Formula  Case  Functional  Remark  ICOHP(Br-Ti), mean for added Br bonded to 2 Ti [eV]  ICOBI_avg (Br–Ti) for added Br with 2 Br–Ti bonds
restructured form of adsorbate-free C54-TiSi2(001) after adsorbing 11.5 Br per nm²  1.57 nm² cell  r2SCAN+rVV10  a rebuilt layer, which a real surface needn't reach; from a provisional projection  -2.52  0.49